DFT results

compound; symmetry; method; formation energy per atom [eV per atom]
Li4Co5O10; C2/m; r²SCAN; -1.66